Calculated properties

At the derived from AMSET without the carriers' screening of phonons (r2SCAN's bands fitted to HSE06's, with spin-orbit coupling), and from the phonons' Boltzmann equation (r2SCAN) level, CdAg$_4$Si$_2$Te$_7$ in C2, no. 5 (temperature: 300) shows a maximum p-type thermoelectric figure of merit at 600 K (κ$_L$ scaled from 300 K) of 1.01. According to derived from AMSET without the carriers' screening of phonons (r2SCAN's bands fitted to HSE06's, with spin-orbit coupling), and from the phonons' Boltzmann equation (r2SCAN), CuZn2Au3Si2Te8 in P2 has a maximum p-type thermoelectric figure of merit at 600 K (κ$_L$ scaled from 300 K) of 0.48.